| Crystal | Symmetry | Theory | Result |
|---|---|---|---|
| KPrS₂O₈ | No. 2 | r2SCAN shifted to the HSE06 gap | long-wavelength refractive index 1.67; optical dielectric constant 2.77; optical constant n at 589 nm 1.68; long-wavelength birefringence 0.034; refractive-index anisotropy at 589 nm 0.036; Vd 71 |
| TiS₂O₈ | No. 146 | r2SCAN shifted to the HSE06 gap | long-wavelength refractive index 1.83; optical dielectric constant 3.33; optical constant n at 589 nm 1.89; long-wavelength birefringence 0.004; refractive-index anisotropy at 589 nm 0.003; Vd 16 |
| V₂TaRbO₈ | No. 62 | r2SCAN shifted to the HSE06 gap | long-wavelength refractive index 1.99; optical dielectric constant 3.95; optical constant n at 589 nm 2.05; long-wavelength birefringence 0.028; refractive-index anisotropy at 589 nm 0.025; Vd 21 |
| SnZrKF₇ | No. 53 | r2SCAN shifted to the HSE06 gap | long-wavelength refractive index 1.62; optical dielectric constant 2.62; optical constant n at 589 nm 1.64; long-wavelength birefringence 0.018; refractive-index anisotropy at 589 nm 0.020; Vd 39 |
| LiBaSbS3 | Pbam | r2SCAN+rVV10 shifted to the HSE06 gap | long-wavelength refractive index 2.31; optical dielectric constant 5.31; optical constant n at 589 nm 2.45; long-wavelength birefringence 0.029; refractive-index anisotropy at 589 nm 0.040; Vd 11 |
| C₂H₈N₁₀ | No. 14 | r2SCAN+rVV10 shifted to the HSE06 gap | long-wavelength refractive index 1.69; optical dielectric constant 2.85; optical constant n at 589 nm 1.71; long-wavelength birefringence 0.296; refractive-index anisotropy at 589 nm 0.319; Vd 38 |
| CsK2RhO4 | I-42m | r2SCAN shifted to the HSE06 gap | long-wavelength refractive index 1.85; optical dielectric constant 3.43; optical constant n at 589 nm 1.98; long-wavelength birefringence 0.079; refractive-index anisotropy at 589 nm 0.155; E_onset (direct absorption, α = 1/μm) 2.57 eV |
| FeBaBr₄ | No. 98 | r2SCAN+U+rVV10 shifted to the HSE06 gap | long-wavelength refractive index 1.76; optical dielectric constant 3.09; optical constant n at 589 nm 1.79; long-wavelength birefringence 0.046; refractive-index anisotropy at 589 nm 0.052; Vd 28 |